According to r2SCAN+U, rhombohedral MnMgCa3O6 [R-3c] has a square root of the c-axis mean-square displacement (MSD) of Ca at 298 K of 0.072 Å, a √⟨u_⊥c²⟩ of Ca at 298 K of 0.073 Å, a square root of the c-axis mean-square displacement (MSD) of Mg at 298 K of 0.061 Å, a √⟨u_⊥c²⟩ of Mg at 298 K of 0.077 Å, a square root of the c-axis mean-square displacement (MSD) of Mn at 298 K of 0.052 Å and a √⟨u_⊥c²⟩ of Mn at 298 K of 0.056 Å.

At the r2SCAN level, 3R-GaAgO2 shows a square root of the c-axis mean-square displacement (MSD) of Ag at 298 K of 0.067 Å, a √⟨u_⊥c²⟩ of Ag at 298 K of 0.096 Å, a square root of the c-axis mean-square displacement (MSD) of Ga at 298 K of 0.074 Å, a √⟨u_⊥c²⟩ of Ga at 298 K of 0.062 Å, a square root of the c-axis mean-square displacement (MSD) of O at 298 K of 0.070 Å and a √⟨u_⊥c²⟩ of O at 298 K of 0.074 Å.

At the r2SCAN+rVV10 level, monoclinic In2Se2S [C2/m] shows a root mean square displacement (RMSD) of In along the crystallographic a axis at 298 K of 0.147 Å, a square root of the b-axis mean-square displacement of In at 298 K of 0.109 Å, a square root of the c-axis mean-square displacement (MSD) of In at 298 K of 0.115 Å, a root mean square displacement (RMSD) of Se along the crystallographic a axis at 298 K of 0.135 Å, a square root of the b-axis mean-square displacement of Se at 298 K of 0.111 Å and a square root of the c-axis mean-square displacement (MSD) of Se at 298 K of 0.114 Å.

At the r2SCAN+rVV10 level, monoclinic K4(CO3)2·3H2O [C2/c] shows a root mean square displacement (RMSD) of K along the crystallographic a axis at 298 K of 0.138 Å, a square root of the b-axis mean-square displacement of K at 298 K of 0.143 Å, a square root of the c-axis mean-square displacement (MSD) of K at 298 K of 0.123 Å, a root mean square displacement (RMSD) of H along the crystallographic a axis at 298 K of 0.205 Å, a square root of the b-axis mean-square displacement of H at 298 K of 0.176 Å and a square root of the c-axis mean-square displacement (MSD) of H at 298 K of 0.197 Å.

According to r2SCAN, RbCd(CO3)F [P-6c2] has a square root of the c-axis mean-square displacement (MSD) of Rb at 298 K of 0.110 Å, a √⟨u_⊥c²⟩ of Rb at 298 K of 0.135 Å, a square root of the c-axis mean-square displacement (MSD) of Cd at 298 K of 0.094 Å, a √⟨u_⊥c²⟩ of Cd at 298 K of 0.117 Å, a square root of the c-axis mean-square displacement (MSD) of C at 298 K of 0.105 Å and a √⟨u_⊥c²⟩ of C at 298 K of 0.096 Å.

At the r2SCAN level, tetragonal Ti5GeSb2 [I4/mcm] shows a square root of the c-axis mean-square displacement (MSD) of Ti at 298 K of 0.078 Å, a √⟨u_⊥c²⟩ of Ti at 298 K of 0.072 Å, a square root of the c-axis mean-square displacement (MSD) of Ge at 298 K of 0.063 Å, a √⟨u_⊥c²⟩ of Ge at 298 K of 0.073 Å, a square root of the c-axis mean-square displacement (MSD) of Sb at 298 K of 0.084 Å and a √⟨u_⊥c²⟩ of Sb at 298 K of 0.066 Å.

According to r2SCAN, monoclinic Cu2Ge(PO4)2(OH)2·4H2O [P21/c] has a root mean square displacement (RMSD) of Cu along the crystallographic a axis at 298 K of 0.085 Å, a square root of the b-axis mean-square displacement of Cu at 298 K of 0.114 Å, a square root of the c-axis mean-square displacement (MSD) of Cu at 298 K of 0.086 Å, a root mean square displacement (RMSD) of Ge along the crystallographic a axis at 298 K of 0.067 Å, a square root of the b-axis mean-square displacement of Ge at 298 K of 0.091 Å and a square root of the c-axis mean-square displacement (MSD) of Ge at 298 K of 0.072 Å.

According to r2SCAN+rVV10, LaHBr2 [P63/mmc] has a square root of the c-axis mean-square displacement (MSD) of La at 298 K of 0.134 Å, a √⟨u_⊥c²⟩ of La at 298 K of 0.082 Å, a square root of the c-axis mean-square displacement (MSD) of H at 298 K of 0.194 Å, a √⟨u_⊥c²⟩ of H at 298 K of 0.144 Å, a square root of the c-axis mean-square displacement (MSD) of Br at 298 K of 0.123 Å and a √⟨u_⊥c²⟩ of Br at 298 K of 0.122 Å.

At the r2SCAN level, SrPd3O6 [Cmmm] shows a root mean square displacement (RMSD) of Sr along the crystallographic a axis at 298 K of 0.089 Å, a square root of the b-axis mean-square displacement of Sr at 298 K of 0.072 Å, a square root of the c-axis mean-square displacement (MSD) of Sr at 298 K of 0.072 Å, a root mean square displacement (RMSD) of Pd along the crystallographic a axis at 298 K of 0.053 Å, a square root of the b-axis mean-square displacement of Pd at 298 K of 0.055 Å and a square root of the c-axis mean-square displacement (MSD) of Pd at 298 K of 0.062 Å.

According to r2SCAN, hexagonal Ni7Co [P-6m2] has a square root of the c-axis mean-square displacement (MSD) of Co at 298 K of 0.069 Å, a √⟨u_⊥c²⟩ of Co at 298 K of 0.069 Å, a square root of the c-axis mean-square displacement (MSD) of Ni at 298 K of 0.069 Å and a √⟨u_⊥c²⟩ of Ni at 298 K of 0.072 Å.

At the r2SCAN level, orthorhombic SrSF [Cmce] shows a root mean square displacement (RMSD) of F along the crystallographic a axis at 298 K of 0.110 Å, a square root of the b-axis mean-square displacement of F at 298 K of 0.106 Å and a square root of the c-axis mean-square displacement (MSD) of F at 298 K of 0.107 Å.

At the r2SCAN level, BaCu2SnS4 [P3121] shows a square root of the c-axis mean-square displacement (MSD) of S at 298 K of 0.099 Å and a √⟨u_⊥c²⟩ of S at 298 K of 0.101 Å.

According to r2SCAN, orthorhombic YCu3O8Se2Cl [Pmmn] has a root mean square displacement (RMSD) of Y along the crystallographic a axis at 298 K of 0.077 Å, a square root of the b-axis mean-square displacement of Y at 298 K of 0.076 Å, a square root of the c-axis mean-square displacement (MSD) of Y at 298 K of 0.078 Å, a root mean square displacement (RMSD) of Cu along the crystallographic a axis at 298 K of 0.114 Å, a square root of the b-axis mean-square displacement of Cu at 298 K of 0.109 Å and a square root of the c-axis mean-square displacement (MSD) of Cu at 298 K of 0.088 Å.

According to r2SCAN, orthorhombic Ga2PtCa [Cmcm] has a root mean square displacement (RMSD) of Ga along the crystallographic a axis at 298 K of 0.090 Å, a square root of the b-axis mean-square displacement of Ga at 298 K of 0.118 Å and a square root of the c-axis mean-square displacement (MSD) of Ga at 298 K of 0.085 Å.

According to r2SCAN, SrGaPO [P63mc] has a square root of the c-axis mean-square displacement (MSD) of Sr at 298 K of 0.109 Å, a √⟨u_⊥c²⟩ of Sr at 298 K of 0.085 Å, a square root of the c-axis mean-square displacement (MSD) of Ga at 298 K of 0.083 Å, a √⟨u_⊥c²⟩ of Ga at 298 K of 0.086 Å, a square root of the c-axis mean-square displacement (MSD) of P at 298 K of 0.090 Å and a √⟨u_⊥c²⟩ of P at 298 K of 0.079 Å.

According to r2SCAN, hexagonal Ga2AuCuO4 [P-6m2] has a square root of the c-axis mean-square displacement (MSD) of Cu at 298 K of 0.059 Å, a √⟨u_⊥c²⟩ of Cu at 298 K of 0.114 Å, a square root of the c-axis mean-square displacement (MSD) of Au at 298 K of 0.061 Å, a √⟨u_⊥c²⟩ of Au at 298 K of 0.078 Å, a square root of the c-axis mean-square displacement (MSD) of Ga at 298 K of 0.072 Å and a √⟨u_⊥c²⟩ of Ga at 298 K of 0.060 Å.

According to r2SCAN+rVV10, Nd3AgSiSe7 [P63] has a square root of the c-axis mean-square displacement (MSD) of Ag at 298 K of 0.148 Å, a √⟨u_⊥c²⟩ of Ag at 298 K of 0.100 Å, a square root of the c-axis mean-square displacement (MSD) of Nd at 298 K of 0.089 Å, a √⟨u_⊥c²⟩ of Nd at 298 K of 0.090 Å, a square root of the c-axis mean-square displacement (MSD) of Si at 298 K of 0.078 Å and a √⟨u_⊥c²⟩ of Si at 298 K of 0.091 Å.

According to r2SCAN, thermessaite (K2AlSO4F3) has a root mean square displacement (RMSD) of S along the crystallographic a axis at 298 K of 0.114 Å, a square root of the b-axis mean-square displacement of S at 298 K of 0.088 Å, a square root of the c-axis mean-square displacement (MSD) of S at 298 K of 0.093 Å, a root mean square displacement (RMSD) of O along the crystallographic a axis at 298 K of 0.141 Å, a square root of the b-axis mean-square displacement of O at 298 K of 0.119 Å and a square root of the c-axis mean-square displacement (MSD) of O at 298 K of 0.120 Å.

At the r2SCAN+rVV10 level, tetragonal CaSrTe4 [P4/nbm] shows a square root of the c-axis mean-square displacement (MSD) of Sr at 298 K of 0.105 Å, a √⟨u_⊥c²⟩ of Sr at 298 K of 0.117 Å, a square root of the c-axis mean-square displacement (MSD) of Ca at 298 K of 0.109 Å, a √⟨u_⊥c²⟩ of Ca at 298 K of 0.121 Å, a square root of the c-axis mean-square displacement (MSD) of Te at 298 K of 0.119 Å and a √⟨u_⊥c²⟩ of Te at 298 K of 0.111 Å.

According to r2SCAN, rh-In2O3 has a square root of the c-axis mean-square displacement (MSD) of In at 298 K of 0.069 Å, a √⟨u_⊥c²⟩ of In at 298 K of 0.063 Å, a square root of the c-axis mean-square displacement (MSD) of O at 298 K of 0.081 Å and a √⟨u_⊥c²⟩ of O at 298 K of 0.073 Å.

According to r2SCAN, triclinic BaAsF7 [P-1] has a root mean square displacement (RMSD) of F along the crystallographic a axis at 298 K of 0.147 Å, a square root of the b-axis mean-square displacement of F at 298 K of 0.148 Å and a square root of the c-axis mean-square displacement (MSD) of F at 298 K of 0.155 Å.

At the r2SCAN level, trigonal Na2SO3 [P-3] shows a square root of the c-axis mean-square displacement (MSD) of Na at 298 K of 0.138 Å, a √⟨u_⊥c²⟩ of Na at 298 K of 0.137 Å, a square root of the c-axis mean-square displacement (MSD) of S at 298 K of 0.100 Å, a √⟨u_⊥c²⟩ of S at 298 K of 0.101 Å, a square root of the c-axis mean-square displacement (MSD) of O at 298 K of 0.166 Å and a √⟨u_⊥c²⟩ of O at 298 K of 0.130 Å.

According to r2SCAN, orthorhombic Ag2GeSeS2 [Cmc21] has a root mean square displacement (RMSD) of Ag along the crystallographic a axis at 298 K of 0.217 Å, a square root of the b-axis mean-square displacement of Ag at 298 K of 0.225 Å, a square root of the c-axis mean-square displacement (MSD) of Ag at 298 K of 0.219 Å, a root mean square displacement (RMSD) of Ge along the crystallographic a axis at 298 K of 0.118 Å, a square root of the b-axis mean-square displacement of Ge at 298 K of 0.114 Å and a square root of the c-axis mean-square displacement (MSD) of Ge at 298 K of 0.114 Å.

At the r2SCAN+rVV10 level, trigonal Hg2KRbAs2 [P-3m1] shows a square root of the c-axis mean-square displacement (MSD) of Rb at 298 K of 0.132 Å, a √⟨u_⊥c²⟩ of Rb at 298 K of 0.150 Å, a square root of the c-axis mean-square displacement (MSD) of K at 298 K of 0.133 Å, a √⟨u_⊥c²⟩ of K at 298 K of 0.149 Å, a square root of the c-axis mean-square displacement (MSD) of Hg at 298 K of 0.137 Å and a √⟨u_⊥c²⟩ of Hg at 298 K of 0.120 Å.